Computed values

r²SCAN predicts that the (010) TiSi2-type TiGe2 surface (10.7 Å slab) has an electronic density of states near the Fermi level (within about 0.2 eV) of 0.470 states/eV per atom.